Within rev-vdW-DF2, the MoSi₂(110) surface step CH₃C(CH₂)CH₃(a) → CH₃C(CH)CH₃(a) + H(a) (tetragonal phase, Mo/Si-terminated) (remark: this method missed its lab check) is found to have an E_a from the adsorbed reactant of 0.57 eV and an energy of the activated complex relative to the reactant in the gas phase of -0.59 eV.
the dissociation of adsorbed AlHF₂ into adsorbed AlF₂ and H on the Al/Ru-terminated RuAl(110) surface was studied in rev-vdW-DF2 (remark: this method missed its lab check; the top lies below the separated reactants or products), where its E_a from the adsorbed reactant equals 0.09 eV and its energy of the activated complex relative to the reactant in the gas phase equals -2.61 eV.
the reaction Ru(EtCp)2* → Ru(EtCp)* + (EtCp)* on Ru(10-15) precovered with 5.9 O per nm² (A = 1.69 nm²) was studied in optB88-vdW//rev-vdW-DF2 (remark: the same calculation in rev-vdW-DF2 missed its lab check on clean surfaces' barriers; the layer rearranges into a higher form than its reference, and a lower one may exist; an adsorbate's ring lies on the surface, and has nearly left its metal; an adsorbed state may be short-lived; the search may have missed a lower arrangement of the layer), where its E_a from the adsorbed reactant equals 0.42 eV.
CHCHCHCCH* dissociation into CHCCH* and C₂H₂* on the Co/Si-terminated CoSi₂(110) surface was studied in r²SCAN+rVV10//rev-vdW-DF2 (remark: the same calculation in rev-vdW-DF2 missed its lab check), where its E_a from the adsorbed reactant equals 1.77 eV.
Within RPBE//rev-vdW-DF2, the SiCl₃N(CH₃)₂* → N(CH₃)₂* + SiCl₃* step on the Ni/Si-terminated NiSi(010) slab (bulk axes ordered b < a < c) (remark: a lower path, on which other bonds change too, may exist; only an estimate, as no saddle converged; the reactant is unbound in this method, so this means little) is found to have an E_a from the adsorbed reactant of 0.68 eV.
HCOOH(ads) → HCOO(ads) + H(ads) on Rh(211) with 1.7 nm⁻² of preadsorbed hexafluoroacetylacetonate (1.78 nm² cell, hfac: hexafluoroacetylacetonate) was studied in rev-vdW-DF2 (remark: this method missed its lab check on clean surfaces' barriers; the layer has a lower arrangement that the search missed; the search may have missed a lower arrangement of the layer), where its E_a from the adsorbed reactant equals 0.55 eV and its E_a,rev (from separately adsorbed products) equals 1.26 eV.
CH₃OH* → CH₃O* + H* on Mo(110) precovered with 3.6 PF₃/nm² (A = 1.12 nm²) was studied in rev-vdW-DF2 (remark: this method missed its lab check on clean surfaces' barriers), where its E_a from the adsorbed reactant equals 0.44 eV, its E_a,rev (from separately adsorbed products) equals 1.84 eV and its ΔΔE_TS (covered − clean, each vs. gas phase) equals -0.16 eV.
Within r²SCAN+rVV10//rev-vdW-DF2, the reaction Al(Me-amd)(C2H5)2* → Al(C2H5)2* + Me-amd* on Al/Cu-terminated θ-CuAl2(101) (Me-amd: N,N'-dimethylacetamidinate) (remark: the same calculation in rev-vdW-DF2 missed its lab check; the top lies below the separated reactants or products) is found to have an E_a from the adsorbed reactant of 0.13 eV and an energy of the activated complex relative to the reactant in the gas phase of -1.56 eV.
the reaction C2H5* → C2H4* + H* on Si-terminated HfSi(210) (axes b < c < a) was studied in RPBE//rev-vdW-DF2, where its E_a from the adsorbed reactant equals 0.54 eV.
Cl loss from Ti(CH₃)Cl₃* to give Ti(CH₃)Cl₂* and Cl* on the Al-terminated (110) facet of Al₃Ti already carrying 17.1 Al adatoms per nm² (A = 1.4 nm²) was studied in RPBE//rev-vdW-DF2 (remark: DFT didn't follow the whole path; the reactant is unbound in this method, so this means little), where its E_a from the adsorbed reactant equals 0.39 eV.
the reaction SiHCl3* → SiHCl2* + Cl* on Si-terminated IrSi(011) (axes b < a < c) precovered with 3.8 PF3 per nm² (A = 1.57 nm²) was studied in RPBE//rev-vdW-DF2 (remark: a lower path, on which other bonds change too, may exist; the reactant is unbound in this method, so this means little), where its E_a from the adsorbed reactant equals 2.20 eV.
the reaction Si(CH3)(N(CH3)2)* → N(CH3)2* + SiCH3* on W(110) was studied in rev-vdW-DF2 (remark: this method missed its lab check), where its E_a from the adsorbed reactant equals 0.72 eV.
Within rev-vdW-DF2, the loss of one H atom from adsorbed NH₃ to the Ir(100) surface, leaving NH₂* and H* (remark: this method missed its lab check) is found to have an E_a from the adsorbed reactant of 1.06 eV and an energy of the activated complex relative to the reactant in the gas phase of -0.32 eV.
the reaction Ni(iPr-dad)2* → Ni(iPr-dad)* + iPr-dad* on Al-terminated Ni2Al3(10-11) (iPr-dad: 1,4-diisopropyl-1,4-diazabutadiene) was studied in RPBE//rev-vdW-DF2 (remark: the path may rise further; only an estimate, as no saddle converged), where its E_a from the adsorbed reactant equals 0.54 eV and its energy of the activated complex relative to the reactant in the gas phase equals 0.45 eV.
Within optB88-vdW//rev-vdW-DF2, the reaction TiCpCl3* → TiCpCl2* + Cl* on Si-terminated C49-TiSi2(021) (axes a < c < b) (remark: the same calculation in rev-vdW-DF2 missed its lab check; an adsorbed state has a lower form, perhaps behind a barrier; DFT didn't follow the whole path) is found to have an E_a from the adsorbed reactant of 0.16 eV.
the elementary step SiHCl₃* → SiHCl₂* + Cl* on the Si termination of TaSi₂(101̄2) at 6.5 nm⁻² I precoverage (A = 1.53 nm²) was studied in optB88-vdW//rev-vdW-DF2 (remark: the same calculation in rev-vdW-DF2 missed its lab check on clean surfaces' barriers; the surface itself rearranges; an adsorbed state may be short-lived; the layer rearranges into a higher form than its reference, and a lower one may exist; the search may have missed a lower arrangement of the layer), where its E_a from the adsorbed reactant equals 2.95 eV.
Within rev-vdW-DF2, Hf(NH₃)I* → Hf(NH₂)(HI)* on Hf/N-terminated HfN(100) (remark: this method missed its lab check; probably too high; only an estimate, as no saddle converged; a reactant or product has no intact minimum) is found to have an E_a from the adsorbed reactant of 1.00 eV.
the reaction Si2H6* → 2 SiH3* on Co/Si-terminated CoSi(100) precovered with 1.3 iPr-amd per nm² (1.56 nm² cell, iPr-amd: N,N'-diisopropylacetamidinate) was studied in RPBE//rev-vdW-DF2 (remark: it may split as it lands; the barrier may be too high, as the path starts above the reactants' lowest state), where its E_a from the adsorbed reactant equals 1.14 eV.
Within rev-vdW-DF2, breakdown of Pt(CH₃)₂(CO)₂ already adsorbed on platinum (111) into Pt(CH₃)(CO)₂* and CH₃* (remark: this method missed its lab check) is found to have an E_a from the adsorbed reactant of 0.73 eV and an energy of the activated complex relative to the reactant in the gas phase of -2.01 eV.
Within rev-vdW-DF2, the cleavage of CCCC(C)O* into CCCCC* and O* on Al/Cu-terminated η2-CuAl(001) (setting with b shortest and a longest) (remark: this method missed its lab check; the surface itself rearranges) is found to have an E_a from the adsorbed reactant of 1.18 eV.
Within RPBE//rev-vdW-DF2, Ta(CH₃O)₂(NH₂)* decomposition to Ta(CH₃O)₂* and NH₂* over the N-terminated (101̄1) facet of epsilon-TaN is found to have an E_a from the adsorbed reactant of 0.52 eV.
the reaction CH2CCC* → CHCCC* + H* on Sc/Si-terminated ScSi(010) (axes c < a < b) was studied in RPBE//rev-vdW-DF2, where its E_a from the adsorbed reactant equals 1.16 eV.
Within optB88-vdW//rev-vdW-DF2, the elementary step SiH₄* → SiH₃* + H* on RuSi(110) (CsCl structure, Ru/Si termination) precovered with 14.4 Si nm⁻² (A = 0.97 nm²) (remark: the same calculation in rev-vdW-DF2 missed its lab check on clean surfaces' barriers; the surface itself rearranges) is found to have an E_a from the adsorbed reactant of 0.92 eV, an E_a,rev (from separately adsorbed products) of 1.48 eV and an energy of the activated complex relative to the reactant in the gas phase of 0.65 eV.
Within optB88-vdW//rev-vdW-DF2, the reaction iPr-amd* → CH3CH(CH3)NC(CH3)NC(CH3)CH3* + H* on Al-terminated NiAl(100) (iPr-amd: N,N'-diisopropylacetamidinate) (remark: the same calculation in rev-vdW-DF2 missed its lab check) is found to have an E_a from the adsorbed reactant of 0.63 eV.